Computed values

Q: What does DFT-PBE give for K3V5Se10 [P1]?
A: The total magnetic moment per atom is 0.44 μB per atom.

Task: estimate the DFT-r2SCAN result for orthorhombic NaCoGeO4 [Cmc2_1, No. 36].
Answer: total magnetic moment per atom 0.00 μB per atom

Q: What does r2SCAN+U give for orthorhombic CoUO3 [Pnma, No. 62]?
A: The total magnetic moment per atom is 0.00 μB per atom.

Task: estimate the DFT-r2SCAN result for hexagonal NbIrBe [P-62m, No. 189].
Answer: total magnetic moment per atom 0.00 μB per atom

Task: estimate the DFT-r2SCAN result for LuNiSi [P-62m].
Answer: total magnetic moment per atom 0.00 μB per atom

Q: What does DFT-r2SCAN give for rhombohedral ScNiAl6 [R-3m, No. 166]?
A: The total magnetic moment per atom is 0.00 μB per atom.

Task: estimate the DFT-r2SCAN result for rhombohedral Rh3Pt6B [R3m, No. 160].
Answer: total magnetic moment per atom 0.00 μB per atom

Q: What does DFT-r2SCAN give for tetragonal NaSr2AuO4 [P4/mmm, No. 123]?
A: The total magnetic moment per atom is 0.00 μB per atom.

Q: What does DFT-r2SCAN give for trigonal BiCuS2 [P-3m1, No. 164]?
A: The total magnetic moment per atom is 0.00 μB per atom.

Q: What does DFT-r2SCAN give for trigonal AgScTi2Te6 [P-31m, No. 162]?
A: The total magnetic moment per atom is 0.00 μB per atom.

Task: estimate the DFT-r2SCAN result for monoclinic Li5Ca3MnN6 [P2_1/m, No. 11].
Answer: total magnetic moment per atom 0.00 μB per atom

Q: What does r2SCAN+U give for cubic LiBeCr4O8 [F-43m, No. 216] (remark: the magnetic order is undecided)?
A: The total magnetic moment per atom is 0.36 μB per atom.